When monoclinic Ge9Si7 [Pm, no. 6] is calculated with mBJ, the computed direct band gap is 0.948 eV.